Q: What does r²SCAN give for Ni2La2SbAs [P-6m2]?
A: The interband ε2 (3 eV) is 9.1 and the interband ε2 (5 eV) is 12.

Task: estimate the r²SCAN result for ZrSc2Ag2S6 [P-31m].
Answer: elastic constant (C11) 134 GPa, elastic constant (C12) 45.8 GPa, elastic constant (C13) 36.1 GPa, elastic constant (C33) 97.0 GPa, elastic constant (C44) 7.1 GPa and elastic constant (C15) -4.1 GPa